Calculated properties

Task: estimate the r²SCAN result for YCo4Ga (P-6m2).
Answer: D_calc 7.68 g/cc, cohesive energy per atom 4.49 eV per atom and density of states at the Fermi level 0.674 per eV per atom

Task: estimate the r²SCAN result for RbAgC2 (P-6m2).
Answer: E_form 0.38 eV per atom